| formula | case | theory | remark | result |
|---|---|---|---|---|
| gas-phase reaction Zr(NMe2)3(OiPr) → ZrH(NMe2)3 + Me2CO | - | CCSD(T)//PBE0-D3(BJ) | not checked against measurements | reaction enthalpy at 298 K 221.4 kJ mol⁻¹ |
| gas-phase reaction AlH(CH3)I → AlHI + CH3 | - | RPBE//PBE0-D3(BJ) | not checked against measurements | reaction enthalpy at 298 K 300.0 kJ mol⁻¹ |
| exchange reaction ZrCl4(g) + Al(C2H5)3(g) → Zr(C2H5)Cl3(g) + Al(C2H5)2Cl(g) | - | CCSD(T)//ωB97X-D3(BJ) | not checked against measurements | enthalpy of reaction at 298 K 5.2 kJ mol⁻¹ |
| gas-phase reaction MoCl5 + SiH3NHSiH3 → Mo(N(SiH3)2)Cl4 + HCl | second reactant: a molecular model of an imide bridge; surface modeled: silicon nitride | PBE0-D3(BJ)//ωB97X-D3(BJ) | not checked against measurements | enthalpy of reaction at 298 K -23.7 kJ mol⁻¹ |